First-principles data

r²SCAN+rVV10 run on (benzene)(1,3-cyclohexadiene)ruthenium adsorbed on amorphous HfO2 with 6.7 OH per nm², coverage 0.84 per nm², intact (remark: not checked against measurements; one small patch, and a learned potential made the glass) finished: adsorption energy (negative if bound) = -1.24 eV
r²SCAN+rVV10//rev-vdW-DF2 run on Al(MeCp) adsorbed on Al/Sc-terminated Al3Sc(111) (remark: the same calculation in rev-vdW-DF2 missed its lab check) finished: adsorption energy (negative if bound) = -2.25 eV, formation energy (against Al(s), CH4(g) and H2(g)) = 6.08 eV
rev-vdW-DF2//r²SCAN+rVV10 run on CoCp(CO)2 adsorbed on hydroxylated hexagonal La2O3(0001), with 10.0 OH per nm², undissociated, 0.83 molecules/nm² (remark: not checked against measurements; one of several forms of this termination; the surface is metastable, as it has a lower form; a bond of the surface opens) finished: adsorption energy (negative if bound) = -1.09 eV
vdW-DF2 run on CH4 adsorbate on the clean (0001) surface of ruthenium, undissociated, 0.99 molecules/nm² (remark: the same calculation in r2SCAN+rVV10 missed its lab check) finished: adsorption energy (negative if bound) = -0.13 eV
r²SCAN+rVV10 run on CH3F adsorbed on α-quartz SiO2(0001) with 9.7 geminal silanols per nm², coverage 0.70 per nm², intact (remark: this method missed its lab check) finished: adsorption energy (negative if bound) = -0.32 eV
HSE06-D3//r²SCAN+rVV10 run on CO/a-Si3N4 (4.3 NH2 nm⁻², 4.3 NH nm⁻²), undissociated, 0.86 molecules/nm² (remark: not checked against measurements; one small patch, and a learned potential made the glass; the surface is metastable, as it has a lower form; at best metastable, as a reacted form is lower in r2SCAN+rVV10) finished: adsorption energy (negative if bound) = -0.28 eV
rev-vdW-DF2//r²SCAN+rVV10 run on F2 on am-Al2O3 with a surface OH concentration of 7.2×10¹⁴ cm⁻², undissociated, 0.90 molecules/nm² (remark: not checked against measurements; one small patch, and a learned potential made the glass; the surface is metastable, as it has a lower form; at best metastable, as a reacted form is lower in r2SCAN+rVV10) finished: adsorption energy (negative if bound) = -0.79 eV
HSE06-D3//r²SCAN+rVV10 run on CO2-adsorbed hydroxylated m-ZrO2 (-111) surface, 4.5 bridging OH groups/nm², undissociated, 0.75 molecules/nm² (remark: not checked against measurements; a bond of the surface opens) finished: adsorption energy (negative if bound) = -1.32 eV
r²SCAN+rVV10 run on BuNH2 adsorbed on TiN(111), with a full layer of NH in the places of the next N, coverage 1.08 per nm², intact (remark: not checked against measurements; an idealized termination) finished: adsorption energy (negative if bound) = -0.57 eV
r²SCAN+rVV10 run on O2 adsorbed on H-terminated Ge(100)-(2×1) with one H per dimer atom, undissociated, 0.78 molecules/nm² (remark: not checked against measurements; at best metastable, as a reacted form is lower in r2SCAN+rVV10; a bond of the surface opens) finished: adsorption energy (negative if bound) = -1.09 eV
vdW-DF2 run on N2 adsorbed on bare CoSi2(111), ending in a Si-Co-Si trilayer, coverage 0.91 per nm², intact (remark: not checked against measurements) finished: adsorption energy (negative if bound) = 0.05 eV
r²SCAN+rVV10//rev-vdW-DF2 run on SiCl4(ads) on PtSi(011) (b < a < c setting) with outermost Si layer (remark: the same calculation in rev-vdW-DF2 missed its lab check) finished: adsorption energy (negative if bound) = -0.44 eV, formation energy (against HCl(g), SiH4(g) and H2(g)) = -3.76 eV
HSE06-D3//r²SCAN+rVV10 run on CF4 on 4H-polytype SiC(0001) whose top Si atoms each carry one OH, undissociated, 1.02 molecules/nm² (remark: not checked against measurements; an idealized termination) finished: adsorption energy (negative if bound) = -0.14 eV
r²SCAN+rVV10//rev-vdW-DF2 run on SiH3OC(CH3)(CHC(CH3)(O)) adsorbed on Si-terminated IrSi(011) (axes b < a < c) (remark: the same calculation in rev-vdW-DF2 missed its lab check; a lower, chelated state may have been missed) finished: adsorption energy (negative if bound) = -2.21 eV, formation energy (against CH4(g), H2O(g), SiH4(g) and H2(g)) = 3.63 eV
optB88-vdW//rev-vdW-DF2 run on Si2H6 adsorbed on Si-terminated tetragonal MoSi2(112) precovered with 4.0 N(CH3)2 per nm², 1.24 nm² cell (remark: the same calculation in rev-vdW-DF2 missed its lab check on clean surfaces) finished: adsorption energy (negative if bound) = -0.46 eV, change in adsorption energy from the clean surface (positive if weaker) = 0.00 eV
vdW-DF2 run on BiMe3 adsorbed on bare Cu(111), undissociated, 1.14 molecules/nm² (remark: the same calculation in r2SCAN+rVV10 missed its lab check) finished: adsorption energy (negative if bound) = -0.56 eV